Calculated properties

With rVV10, we obtain for MnPt2Al (Cmmm, No. 65) (+1% biaxial strain in the (010) plane) (remark: not the ground state) a V/N of 15 Å³ per atom.
Calculations on Sr2Ca2Bi2Se (I4/mmm, No. 139) (at 2 GPa) with PET-OMAD-S (machine-learned potential) yield a V/N of 33 Å³ per atom.